r2SCAN+rVV10 run on substrate-free 1L 1T-PtSe₂ containing an intralayer Ti interstitial (remark: not checked against measurements) finished: binding energy of the free neutral atom to the sheet (positive if bound) = 5.70 eV
ωB97M-V//ωB97X-D3(BJ) run on intermediate of the gas-phase abstraction MoO2I2 + SiH3 → MoO2I + SiH3I, doublet, with both the old and the new bonds, off the path (remark: not checked against measurements) finished: H − H(separated reactants) at 298 K = -121.8 kJ mol⁻¹
r2SCAN meta-GGA run on wurtzite Al0.83Sc0.17N with Ga on 8.33% of the cation sites, stress-free, one quasi-random Al36Sc8Ga4N48 cell finished: ε11^S (static, ⊥ c) = 8.80, static k value along c at fixed strain = 10.99
r2SCAN+rVV10 run on Sc-doped polar orthorhombic Hf₀.₅Zr₀.₅O₂ (Pca2₁) with Sc on 6.25% of cation sites and charge-compensating vacancies on 1.56% of O sites, relaxed lattice parameters and positions (zero stress), one Hf₁₅Zr₁₅Sc₂O₆₃ SQS, no configurational averaging (remark: not checked against measurements) finished: a-axis length = 5.241 Å, lattice constant b = 5.040 Å, c lattice parameter = 5.074 Å
harmonic transition-state theory on rev-vdW-DF2 run on reaction HiPr-amd* → iPr-amd* + H* on Al/Co-terminated CoAl(110), HiPr-amd: N,N'-diisopropylacetamidine, iPr-amd: N,N'-diisopropylacetamidinate (remark: this method missed its lab check on barriers; the program warned about an electronic state) finished: log10 kf(200 °C) in s⁻¹ = 7.6, log10 kf(300 °C) in s⁻¹ = 8.6, log10 kf(400 °C) in s⁻¹ = 9.3
a collision-limit estimate on PBE0-D3(BJ) run on gas-phase reaction P(SiH3)3 → P(SiH3)2 + SiH3 (remark: not checked against measurements) finished: log10 of the upper-bound first-order rate constant (s⁻¹) in the high-pressure limit at 200 °C = -14.7, log10 of the upper-bound first-order rate constant (s⁻¹) in the high-pressure limit at 300 °C = -8.9, log10 of the upper-bound first-order rate constant (s⁻¹) in the high-pressure limit at 400 °C = -4.8
HSE06 hybrid DFT run on an N vacancy near the interface of Si3N4 on the polar faces of Al0.25Ga0.75N, 1.8 Å into the amorphous Si3N4 from interface 2, the N face, (000-1), of Al0.25Ga0.75N against Si3N4, at a site bonded to 3 Si (remark: one site in one model; a metastable level; the glass itself may hold the carrier; the carrier is trapped on other atoms nearby; this method missed its lab check; includes rebonding) finished: Franck–Condon (vertical) charge transition level, +1 → 0, above the Al₀.₂₅Ga₀.₇₅N valence band edge = 4.22 eV, E(q = 0, geometry of q = +1) − E(q = 0, relaxed geometry) = 0.99 eV, ΔQ between the relaxed geometries of charge states +1 and 0 = 9.1 amu^½ Å
PBEsol ΔSCF on r2SCAN+rVV10 geometries run on pristine RuAl (110) facet, surface Ru atom (bonded to 6 Al and 4 Ru, and to 2 C of the adsorbate; 0.2 Å above the adsorbate-free surface's top heavy atom; one of 2 alike) beside intact adsorbed pyridine, θ = 1.00 nm⁻² (remark: its lab check passed, but had no case like this) finished: Ru 3d5/2 chemical shift referenced to the substrate's own Ru 3d5/2 line = 0.25 eV
HSE06 on r2SCAN+rVV10 geometries run on vacuum-separated HfO₂ (110) slab containing 4 cation planes and constructed from the tetragonal structure (space group P42/nmc), 3.6 × 3.6 × 5.2 Å cell setting, bare surfaces, lateral lattice parameters relaxed under symmetry constraints, areas from the unrelaxed slab (remark: not checked against measurements; keeps its phase only while its symmetry is held; the k-mesh can miss a band edge) finished: average bulk-based EA of the two surfaces = 2.94 eV
r2SCAN on HSE06 geometries run on wurtzite ZnO (P63mc), Ag on Zn's site, charge +1, spin 1, about Cs symmetry, nucleus: O with 4 Zn at 1.95 to 1.98 Å, 5.1 Å from the atom with the most spin, mean of 2 alike finished: ¹⁷O NQCC = -0.55 MHz, site spin magnetisation (Voronoi-cell integration) = 0.025 electrons
HSE06 hybrid DFT run on defect complex V_O + 2 H near the heterointerface of an amorphous Al₂O₃ film on amorphous SiO₂, 1.2 Å into the a-Al₂O₃ from interface 1 (remark: one site in one model; the passivant doesn't stay bonded at the defect) finished: net spin polarization N↑ − N↓ in charge state +4 = 0.00 μ_B
PBE0-D3(BJ)//ωB97X-D3(BJ) run on gas-phase reaction HfCl4 + C6H5OH → Hf(OC6H5)Cl3 + HCl, second reactant: a molecular model of a phenolic hydroxyl; surface modeled: an oxidised carbon mask, or a resist (remark: not checked against measurements) finished: enthalpy of reaction at 298 K = 5.3 kJ mol⁻¹
r2SCAN meta-GGA run on InGaZnO₄ (amorphous, low density, 4.75 g/cm³), O atom (of a hydroxyl; neighbours Ga at 1.88 Å (which has 4 O), In at 2.14 Å (5 O); H at 1.002 Å; 1.0 Å from the defect) at interstitial H (charge -1; as a hydroxyl; nearest metals Ga at 2.4 Å, Zn at 2.7 Å, In at 2.7 Å, In at 2.9 Å and Ga at 2.9 Å) (remark: not checked against measurements; a learned potential made the glass; it may ionize in a larger cell; metals trap two of the electrons, and in HSE06 such forms are almost never as stable as charge +1; without the cell's charged background, about 0.2 eV higher per unit of positive charge; with the core hole its sign may differ) finished: initial-state O 1s binding energy relative to the average for oxygen in the defect-free film = 0.07 eV, initial-state oxygen 1s core-electron binding energy minus that of the same atom without the defect = 0.37 eV
rev-vdW-DF2//r2SCAN+rVV10 run on clean copper (111) surface, reaction [C4H4N]* + HfCp(NMe2)3 → NMe2* + [C4H4N]Hf(C5H5)(NMe2)2* (HfCp(NMe2)3 = (cyclopentadienyl)tris(dimethylamido)hafnium) at a full inhibitor layer of pyrrole (bound by pyrrole → C4H4N* + ½ H2; 4.0 per nm²), less one molecule per cell,, surface cell area 1.48 nm² (remark: not checked against measurements; a product has no bond to the surface, and might desorb) finished: adsorbed-product state energy with respect to the isolated reactants = -0.84 eV
LAK on r2SCAN geometries run on amorphous indium gallium zinc oxide with an atomic ratio of In:Ga:Zn = 1:3:2, O atom (bonded to 2 Ga and 2 Zn; 3.96 Å from the defect) at an O vacancy holding one H (charge -1; as H on metal; the missing O was bonded to 1 In, 1 Ga and 2 Zn; nearest metals Zn at 1.4 Å, Ga at 1.6 Å, Zn at 2.3 Å, In at 2.4 Å and Ga at 3.4 Å) (remark: such values missed their lab check; a learned potential made the glass; it may ionize in a larger cell; metals trap two of the electrons, and in HSE06 such forms are almost never as stable as charge +1) finished: oxygen-17 quadrupolar coupling C_Q = 1.25 MHz
r2SCAN meta-GGA run on amorphous indium gallium zinc oxide with an atomic ratio of In:Ga:Zn = 5:1:6, Zn atom (with a share of the trapped electrons; neighbours O at 1.98, 1.98 and 1.99 Å; nearest metal In at 2.61 Å; 4.49 Å from the defect) at an O vacancy holding one H (charge -1; as H on metal; the missing O was bonded to 1 In, 1 Ga and 1 Zn; nearest metals Ga at 1.6 Å, In at 2.2 Å, Zn at 2.9 Å, In at 3.3 Å and In at 3.5 Å) (remark: a learned potential made the glass; it may ionize in a larger cell; metals trap two of the electrons, and in HSE06 such forms are almost never as stable as charge +1) finished: sphere-projected s population difference for the same atom (defective minus defect-free) = 0.06